a search for surface states (r2SCAN) predicts that ilmenite-type zinc tin trioxide has a computed part of the energy gap E<sub>g</sub> taken up by surface states of 0.01 eV, a computed intrusion of filled surface bands into the bulk gap of 0.01 eV and a computed intrusion of empty surface bands into the bulk gap of 0.00 eV. a search for surface states (r2SCAN) predicts that As2 Mg2 Sr1 (space group P-3m1, no. 164) (face: (1 1 0)) has a computed part of the energy gap E<sub>g</sub> taken up by surface states of 0.02 eV, a computed intrusion of filled surface bands into the bulk gap of 0.00 eV and a computed intrusion of empty surface bands into the bulk gap of 0.02 eV. a search for surface states (r2SCAN) gives Cu2 S2 Si1 Te2 Zn1 (space group C2, no. 5) (remark: a learned potential puts a cut that couldn't be used 0.09 J/m² lower) a computed part of the energy gap E<sub>g</sub> taken up by surface states of 0.62 eV, a computed intrusion of filled surface bands into the bulk gap of 0.00 eV and a computed intrusion of empty surface bands into the bulk gap of 0.62 eV. a search for surface states (r2SCAN) predicts that Y2Ge2O7 (space group P41212) (face: (0 0 1), atoms: as cut) has a computed part of the energy gap E<sub>g</sub> taken up by surface states of 4.53 eV, a computed intrusion of filled surface bands into the bulk gap of 0.63 eV and a computed intrusion of empty surface bands into the bulk gap of 3.89 eV.